- Li2TaNbO6 in C2/m: hybrid DFT (HSE06) theoretical Eg 5.12 eV